Computed values

When the gas-phase dissociation MgCp(NCO) → MgCp + NCO is calculated with r2SCAN-D4//ωB97X-D3(BJ) (remark: not checked against measurements), the bond dissociation energy at 0 K is 4.70 eV.